Simulation summary

Within r²SCAN+D3(BJ)-ATM, the (100) surface of Cd2HgTe3 (Pmn21) (9.2 Å film) is found to have a conduction band minimum below the vacuum level of 3.91 eV.
Within DFT-PBEsol, cadmium pyrovanadate (Cd2V2O7) (C2/m) is found to have a B_0 of 93 GPa.
Within WC, the point defect Sn_{Bi} (site 1 of 2) in bismuth dioxide (BiO2) (Pnna) (sublattice concentration 1/16) (remark: doubtful: it includes the strain energy of another functional's geometry) is found to have a substitution energy E_sub of -0.34 eV.
Within r²SCAN+SOC, the point defect As_{Cu} in rhombohedral perovskite CuLaO3 (dopant: As, 25%) is found to have a density of electronic states g(E) within roughly 0.4 eV on either side of the Fermi level of 0.245 states/eV per atom.
Within mBEEF, the neutral point defect V_{Ga} (site 1 of 2) in manganese gallate (MnGa2O4) (I-4) (supercell size: 35 atoms) is found to have a M_tot per cell of 22 μ_B and a maximum site-projected spin moment of 4.516 μ_B.
Within DFT-HSE06, the neutral point defect V_{Sn} (site 2 of 3) in Sn3CdPb3Te7 (P1) (relative to the pure elements, supercell of 28 atoms) (remark: doubtful: it includes the strain energy of another functional's geometry) is found to have a formation energy of 1.32 eV.
Y4Ga2O (P21/m) was studied in DFT-r2SCAN, where its density of electronic states g(E) within roughly 0.4 eV on either side of the Fermi level equals 0.506 states/eV per atom.
Within DFT-r2SCAN, K2NiF4-type potassium tetrafluorocobaltate(II) is found to have a magnetization M of 0.43 μB/atom.
Within DFT-r2SCAN, a GaNiPtSc(10-10) slab (P6_3mc) (14.4 Å thick film) is found to have a density of electronic states g(E) within roughly 0.2 eV on either side of the Fermi level of 0.583 states/eV per atom.
Within DFT-HSE06, Sr2Zr2Sb2OF2 (I4/mmm) (remark: doubtful: it includes the strain energy of another functional's geometry) is found to have a formation energy per atom of -2.42 eV per atom.
Within DFT-r2SCAN, the neutral point defect V_{Sn} (next to 3 Pd and 6 Pt) in SnPtPd (P31m) (supercell size: 27 atoms) is found to have a mean outward relaxation of the nearest neighbours around the defect of -0.168 angstrom and a largest displacement magnitude among host-lattice atoms of 0.570 angstrom.
Within DFT-PBEsol, the neutral point defect V_{Cl} in RbCl2F (P4/mmm) (supercell size: 32 atoms) is found to have a M_tot per cell of 1 μ_B.
ZnHg3S2Se2 (Cmm2) was studied in DFT-PBEsol, where its calculated HOMO-LUMO energy gap ΔE_HL equals 0.000 eV.
The point defect P_{O} (site 4 of 8) in TiHf3O8 (Pm) (sublattice concentration 1/32) was studied in r²SCAN+D3(BJ), where its M_tot per cell equals 1 μ_B and its maximum site-projected spin moment equals 0.350 μ_B.
Within DFT-PBEsol, Co8CuIrAl10 (P2/m) is found to have a V/N of 11.7 A^3/atom.
Within DFT-HSE06, a ZnCd4STe4(11-20) slab (R3m) (4.4 Å thick film) is found to have an average nearest-neighbor distance of 2.621 angstrom, a slab thickness between the outermost nuclei of 2.982 angstrom and a closest atom–atom distance of 2.462 angstrom.
Ni3Mn (P6_3/mmc) was studied in DFT-r2SCAN, where its formation energy per atom equals -0.18 eV per atom.
Within N12, a ScGeSe(100) slab (P4/nmm) (11.0 Å thick film) (remark: doubtful: it includes the strain energy of another functional's geometry) is found to have a specific surface energy of 1.05 J m⁻².
FePd4CoPt3 (Cm) was studied in HISS (remark: doubtful: it includes the strain energy of another functional's geometry), where its mixing enthalpy with respect to C2/m FePd4Pt4 and C2/m FePd4Co4 equals -71.43 meV per atom.
Within DFT-PBEsol, a SnAlMn4C2(11-20) slab (P-6m2) (5.9 Å thick film) (remark: not the ground state) is found to have a density of electronic states g(E) within roughly 0.2 eV on either side of the Fermi level of 0.723 states/eV per atom, a spin polarization near the Fermi level of -21.65 % and a maximum site-projected spin moment of 2.312 μ_B.
Within DFT-PBEsol, AgAuPdLa (R3m) (remark: without LO-TO splitting) is found to have a maximum zone-center phonon frequency (no LO-TO splitting) of 179 cm⁻¹.
Within DFT-HSE06, the neutral point defect V_{Al} (next to 11 Al, 1 Cu, 1 Ir and 2 Pt) in Al8CuPt2Ir (C222) (relative to the pure elements, supercell of 36 atoms) (remark: doubtful: it includes the strain energy of another functional's geometry) is found to have a formation energy of 1.52 eV.
The (101) surface of Zr4CoPd (P4/mcc) (6.2 Å film) was studied in SG4, where its calculated VBM–CBM gap equals 0.00 eV.
Sb substituting for S (next to 2 Te and 1 Zr) in a sheet of ZrTeS4 (1 in 48) was studied in DFT-HSE06, where its M_tot per cell equals 1 μ_B and its maximum site-projected spin moment equals 0.426 μ_B.